{"formula": "ScCp2Cl adsorbed on Al/Sc-terminated Al3Sc(111) precovered with 10.3 Sc per nm²", "case": "2.03 nm² cell", "xc": "RPBE//rev-vdW-DF2", "remark": "the same calculation in rev-vdW-DF2 missed its lab check on clean surfaces; the program warned about an electronic state; an adsorbed state may be short-lived; it may split as it lands", "adsorption energy (negative if bound) [eV]": -1.32}
{"formula": "the aqueous cleavage of the In-O bond of In(OH)2(H2O)-OZn(OH)(H2O)2 (a cluster model of an oxide of In, Ga, Zn or Sn, such as IGZO or ITO) by oxalic acid", "case": "3 further explicit waters, etchant at 1 mol/L, a path on which the metal first binds the new group", "xc": "ωB97M-V/C-PCM//B3LYP-D4", "remark": "this method missed its lab check; a structure keeps a stray imaginary mode; includes the metal's uptake of water; the metal may hold too few waters; forms with a further bridge, which can be much lower, were left out", "Gibbs energy of the product complex relative to the separated reactants (25 °C) [kJ/mol]": -106.3}
{"formula": "co-substituted antipolar Pbca-ZrO2 with Nb at a cation fraction of 6.25% and N at an anion fraction of 3.12%", "case": "fully relaxed Zr30Nb2O62N2 supercell, one special quasi-random structure", "xc": "HSE06 on r2SCAN+rVV10 geometries", "remark": "not checked against measurements", "calculated band gap (counting any defect levels) [eV]": 4.22}
{"formula": "gas-phase protolysis MoHCp(CO)3 + CH3OH → MoH(CH3O)(CO)3 + CpH", "xc": "ωB97M-V//ωB97X-D3(BJ)", "remark": "this method missed its lab check on transition metals' reaction enthalpies", "reaction enthalpy at 298 K [kJ/mol]": 173.8, "Gibbs energy of reaction at 100 °C and 1 bar [kJ/mol]": 161.9, "Gibbs energy of reaction at 200 °C and 1 bar [kJ/mol]": 159.2, "Gibbs energy of reaction at 300 °C and 1 bar [kJ/mol]": 156.5, "Gibbs energy of reaction at 400 °C and 1 bar [kJ/mol]": 153.9}
{"formula": "gas-phase protolysis Rh(acac)(cod) + HN(CH3)2 → Rh(N(CH3)2)(cod) + Hacac", "case": "Hacac: acetylacetone (enol), acac: acetylacetonate, cod: 1,5-cyclooctadiene", "xc": "collision-limit rate theory on ωB97M-V//ωB97X-D3(BJ)", "remark": "this method missed its lab check on rates; no saddle was found, and the real rate may be far lower", "log10 of an upper bound on the rate constant in cm³ molecule⁻¹ s⁻¹ (100 °C, high-pressure limit)": -30.8, "log10 of an upper bound on the rate constant in cm³ molecule⁻¹ s⁻¹ (200 °C, high-pressure limit)": -26.0, "log10 of an upper bound on the rate constant in cm³ molecule⁻¹ s⁻¹ (300 °C, high-pressure limit)": -22.8, "log10 of an upper bound on the rate constant in cm³ molecule⁻¹ s⁻¹ (400 °C, high-pressure limit)": -20.6}
{"formula": "monoclinic zirconium oxide", "sg": "No. 14", "case": "Nb on the Zr site (NbZr), total spin moment of 0 μB in the +1 charge state and 1 μB in the 0 charge state", "xc": "DFT-HSE06", "remark": "the host also self-traps holes; such values missed their lab check", "emission width at 0 K (hole capture at charge 0) [eV]": 0.57}
{"formula": "(111) face of bare aluminum", "case": "ordered monolayer of the alkyne C20H38 (R-C≡CH → RCC* + ½ H2, R = octadecyl), 4.15 molecules/nm², 2 per cell", "xc": "optB88-vdW on rev-vdW-DF2 geometries", "remark": "not checked against measurements; a thicker slab binds a little more weakly", "reaction energy per molecule (from the uncoated surface and the gas, negative if favourable) [eV]": -2.68}
{"formula": "gaseous Mo(CO)5(PMe3)", "case": "name: pentacarbonyl(trimethylphosphine)molybdenum", "xc": "binary-encounter-Bethe (BEB) theory on G0W0 levels//ωB97X-D3(BJ)", "remark": "not checked against measurements", "peak total electron-impact ionization cross section [Å²]": 34.8, "electron energy at the peak of the ionization cross section [eV]": 79}
{"formula": "Al substituting for Si at the tetragonal WSi2(110)/Ta-terminated WC-type TaN(0001) coincidence interface", "case": "one impurity atom per 0.71 nm², near-coincidence match of 4:9 surface cells, in-plane rotation 0.2°, misfit accommodated by straining TaN 3.1% and 2.3%", "xc": "RPBE", "remark": "the same calculation in r2SCAN missed its lab check; an idealized interface, with no sites tried inside the TaN; the conductor would break within itself first", "Rice-Wang change in the work of separation per solute atom (negative if embrittling) (solute on the TaN fracture surface) [eV]": 0.86}
{"formula": "a-In-Ga-O (cation ratio In:Ga = 2:1)", "case": "Ga atom (bonded to 4 O at 1.82 to 1.92 Å), defect-free, melt-quenched sample 4", "xc": "r2SCAN with semicore states", "remark": "such values missed their lab check; a learned potential made the glass", "quadrupole coupling C_Q of ⁷¹Ga [MHz]": -19.7}
{"formula": "dissociation of adsorbed WO2Cl2 into WO2Cl* and Cl* on Si-terminated WSi2(112) (tetragonal phase) bearing 4.8 CH3 per nm²", "case": "cell cross-section 1.24 nm^2", "xc": "harmonic transition-state theory on rev-vdW-DF2", "remark": "this method missed its lab check on clean surfaces' barriers; the barrier may be far too high, as the path may not begin at the reactant's lowest pose; the saddle has no imaginary mode on a rigid slab; the surface itself rearranges; the layer rearranges into a higher form than its reference, and a lower one may exist; may be too fast, as any rise to the separated fragments isn't counted", "log10 of the reaction probability per collision from the gas (300 °C, if the layer doesn't block it)": -6.5}
{"formula": "Si transport along the coincidence interface of Mo(110) with TaN(0001) of WC type, Ta-terminated", "case": "15:14 coincidence cell, rotation angle 0.4°, TaN strained by 1.4% and -0.7%", "xc": "DFT-PBEsol", "remark": "the same calculation in r2SCAN missed its lab check; an idealized interface", "segregation energy from its most stable site in bulk Mo (negative if bound) [eV]": -0.35}
{"formula": "bilayer of MoSiGeN4 (N-Si-N-Mo-N-Ge-N from the bottom) in AbBcBbA BcCaCcB stacking", "case": "site order: bottom to top, uppercase = anion", "xc": "HSE06-D3(BJ) on r2SCAN+rVV10 geometries", "remark": "not checked against measurements", "electrostatic potential step (vacuum above minus below) [mV]": -965.8}
{"formula": "reaction Ir(C2H4)2(acac)* → Ir(C2H4)(acac)* + C2H4* on Ir(111) precovered with 7.4 O per nm²", "case": "1.61 nm² cell, acac: acetylacetonate", "xc": "optB88-vdW//rev-vdW-DF2", "remark": "the same calculation in rev-vdW-DF2 missed its lab check on clean surfaces' barriers", "activation barrier from the adsorbed reactant [eV]": 1.00}
{"formula": "otherwise H-covered Si(001)-2×1", "case": "reaction CH3* + H* → CH4(g) (recombinative desorption) at facing atoms of two dimer rows (Si-CH3 and Si-H), 2.36 nm² cell", "xc": "RPBE//r2SCAN+rVV10", "remark": "not checked against measurements", "reaction energy (to the separated products) [eV]": 1.75, "reaction energy (to the adsorbed products, before desorption) [eV]": 1.83, "desorption energy of the gaseous product [eV]": -0.08}
{"formula": "borosilicate glass (Si30B8O72 model, Si:B = 15:4)", "case": "one HF molecule, at one cell's bottleneck, in a ring of 8 Si and 8 O atoms, centred 2.22 Å from the nearest atom of the undisturbed glass, closest contact H to O 1.70 Å, at the transition state", "xc": "r2SCAN+rVV10", "remark": "the glass is a bond-switching model", "harmonic wavenumber of the guest with the glass held still (highest mode) [cm-1]": 3590, "harmonic wavenumber of the guest with the glass held still (2nd highest mode) [cm-1]": 780, "harmonic wavenumber of the guest with the glass held still (3rd highest mode) [cm-1]": 630, "harmonic wavenumber of the guest with the glass held still (4th highest mode) [cm-1]": 260, "harmonic wavenumber of the guest with the glass held still (5th highest mode) [cm-1]": 150}
{"formula": "AlN(10-10), initially unterminated, after 4.3 N/nm² were exchanged for 3 F each", "case": "0.93 nm^2 surface supercell", "xc": "r2SCAN+rVV10", "remark": "a rebuilt layer, which a real surface needn't reach", "lowest unoccupied level of the slab's upper half (relative to vacuum) [eV]": -3.51}
{"formula": "a free-standing (101) film of 6 cation layers cut from anatase (I41/amd) TiO2", "case": "2×1 cell, bare, doped with 2 Lu for Ti and 1 O vacancy per 39 Å² cell, dopants in the second cation layer", "xc": "r2SCAN+rVV10", "remark": "not checked against measurements", "mean effective coordination number of Lu": 5.45, "mean bond length of Lu [Å]": 2.191, "mean Bader charge of Lu [e]": 2.15, "shortest distance from Lu to Lu [Å]": 3.36, "shortest distance from Lu to O vacancy [Å]": 0.85, "mean change in the bond vectors far from the dopants [Å]": 0.04}
{"formula": "gaseous W(OOH)Br4", "xc": "ωB97X-D3(BJ)", "dipole moment [D]": 1.59}
{"formula": "a single Au adatom at a close-packed step of Rh(100)", "xc": "transition-state theory on PBEsol", "remark": "the same calculation in r2SCAN+rVV10 missed its lab check on barriers", "rate per path of descending the step by a hop (25 °C) [s⁻¹]": 0.072, "rate per path of descending the step by a hop (100 °C) [s⁻¹]": 37, "rate per path of descending the step by a hop (250 °C) [s⁻¹]": 44000, "rate per path of descending the step by a hop (400 °C) [s⁻¹]": 2.3e+06}
{"formula": "the reaction Ru(CO)4* → Ru(CO)3* + CO* on Ru/Si-terminated CsCl-type RuSi(110) precovered with 4.1 CO per nm²", "case": "0.97 nm² cell", "xc": "rev-vdW-DF2", "remark": "this method missed its lab check on clean surfaces' barriers; the barrier may be too high, as the path starts above the reactants' lowest state; the saddle has no imaginary mode on a rigid slab; the clean surface's value is doubtful", "energy of the transition state less that on the clean surface, both relative to the gas [eV]": 0.20}
{"formula": "hafnon (hafnium orthosilicate)", "case": "vanadium on the Hf site, charge -2, spin 3/2, about C2v symmetry, nucleus: Si with 4 O at 1.60 to 1.64 Å, 3.73 Å from the atom with the most spin, mean of 2 alike", "xc": "PBEsol on HSE06 geometries", "net spin on the atom (in its Voronoi cell) [electrons]": 0.007}
{"formula": "acetic acid adsorbed on amorphous Si3N4 with 4.3 F and 4.3 NH per nm²", "case": "undissociated, 0.86 molecules/nm²", "xc": "r2SCAN+rVV10", "remark": "one small patch, and a learned potential made the glass; the surface is metastable, as it has a lower form; at best metastable, as a reacted form is lower in r2SCAN+rVV10", "deformation energy of the surface [eV]": 0.06, "deformation energy of the adsorbate [eV]": 0.05, "interaction energy of the deformed adsorbate and surface [eV]": -0.91, "nonlocal dispersion term of the adsorption energy [eV]": -0.22}
{"formula": "the reaction Nb(CH3)3Cl2* + H* → Nb(CH3)2Cl2* + CH4* on Si-terminated NbSi2(10-12) precovered with 9.8 H per nm²", "case": "1.53 nm² cell", "xc": "RPBE//rev-vdW-DF2", "remark": "the layer rearranges into a higher form than its reference, and a lower one may exist", "activation barrier from the separately adsorbed reactants [eV]": 0.37, "energy of the transition state less that on the clean surface, both relative to the gas [eV]": 0.66}
{"formula": "SiH2(NEt2)2 adsorbed on fluorinated β-Ga2O3(010), with 2.9 terminal F and 8.7 bridging F per nm²", "case": "undissociated, 0.49 molecules/nm²", "xc": "HSE06-D3//r2SCAN+rVV10", "remark": "not checked against measurements; the surface is metastable, as it has a lower form", "adsorption energy (negative if bound) [eV]": -2.13}
{"formula": "amorphous mixed oxide of indium, gallium and zinc in the atomic proportions 2:1:2", "case": "O atom (bonded to 2 Ga and 2 Zn; 3.99 Å from the defect) at interstitial H (charge -1; as H on metal; nearest metals Zn at 1.6 Å, In at 1.9 Å, Ga at 3.4 Å, Zn at 3.5 Å and Zn at 3.5 Å)", "xc": "DFT-r2SCAN", "remark": "such values missed their lab check; a learned potential made the glass; usually not the lowest form at this charge; the sign means little, as η is near 1", "quadrupole coupling C_Q of ¹⁷O [MHz]": -3.10, "field-gradient asymmetry η": 0.94}
{"formula": "otherwise H-covered Ge(001)-(2×1) with an in-plane strain of −1.5%", "case": "reaction Cl* + H* → HCl(g) (recombinative desorption) at neighbouring atoms of two dimers in one row (Ge-Cl and Ge-H), periodic surface cell, 2.48 nm²", "xc": "RPBE//r2SCAN+rVV10", "remark": "r2SCAN+rVV10 missed its lab check on barriers; no saddle was found", "activation barrier [eV]": 1.64, "overall barrier (largest rise from any state to a later one, desorption included) [eV]": 1.91}
{"formula": "SnS2 under HfSSe (S-Hf-Se from the bottom), AbC BaC-stacked bilayer", "case": "site order bottom to top, uppercase = anion, coherently strained layers", "xc": "rev-vdW-DF2 with spin-orbit coupling", "remark": "not checked against measurements", "valence band maximum relative to the vacuum above (at Γ) [eV]": -5.781, "share of the valence band maximum on layer 1 from the bottom [%]": 0.00, "share of the valence band maximum on layer 2 from the bottom [%]": 100, "conduction band minimum relative to the vacuum above (at M) [eV]": -5.449, "share of the conduction band minimum on layer 1 from the bottom [%]": 98, "share of the conduction band minimum on layer 2 from the bottom [%]": 2}
{"formula": "a-SrTiO3", "case": "reaction Sr-O + H2 → Sr-H + H-O of one molecule with one Sr-O bond, one 2.47 Å Sr–O bond selected for low product energy, attacked Sr with 8 O neighbours, leaving O with 1 Ti and 2 Sr neighbours at 102° and 117° to the bond", "xc": "rev-vdW-DF2 on r2SCAN+rVV10 geometries", "remark": "the same calculation in r2SCAN+rVV10 missed its lab check on reaction energies; a learned potential made the glass; other bonds change too; the search is unsure in glasses with a metal; reducing the cations instead may be far more favourable; the attacked bond doesn't fully break", "reaction energy (from the free gas and the empty glass, negative if favourable) [eV]": 0.22}
{"formula": "surface reaction SiHF2_ads → SiHF_ads + F_ads on single-crystal Pt(111)", "xc": "optB88-vdW//rev-vdW-DF2", "remark": "not checked against measurements", "reaction energy (each species adsorbed separately) [eV]": 1.56}
{"formula": "amorphous Ga-Zn oxide (Ga:Zn = 2:1)", "case": "Ga atom (with a share of the trapped electrons; neighbours O at 1.90, 1.92 and 1.94 Å; nearest metal Zn at 2.35 Å; 1.39 Å from the defect) at an O vacancy with one H 4.1 Å away (charge -1; as H on metal; the missing O was bonded to 2 Ga and 1 Zn; the metals nearest to the vacant site are Zn at 1.3 Å, Ga at 1.4 Å, Ga at 2.5 Å, Ga at 3.3 Å and Ga at 3.7 Å)", "xc": "r2SCAN ΔSCF", "remark": "not checked against measurements; a learned potential made the glass; metals trap two of the electrons; includes a lasting rearrangement of the glass; without the cell's charged background, about 0.2 eV higher per unit of positive charge", "core-level Ga 2p binding-energy shift (relative to its element's mean in the defect-free film) [eV]": -1.02}
{"formula": "gas-phase reaction Y(NMe2)3 → YH(NMe2)2 + MeN=CH2", "xc": "transition-state theory on r2SCAN-D4//PBE0-D3(BJ)", "remark": "not checked against measurements; the saddle lies below the separated products", "log10 of the high-pressure rate constant in s⁻¹ (200 °C)": -2.0, "log10 of the high-pressure rate constant in s⁻¹ (300 °C)": 1.7}